Computed values

r2SCAN run on orthorhombic Na2MgSiO4 (space group C2221, #20), in the unit cell of Na2CdSiO4 finished: m_h* (harmonic average over directions) = 3.219 m₀
PBE run on ordered Sn0.5Ge0.5Se1.25S0.75, two-dimensional structure, under an in-plane biaxial strain of -2.4% (remark: doubtful: the gap is so narrow that the bands may be inverted) finished: m_h* (harmonic average over directions) = 0.336 m₀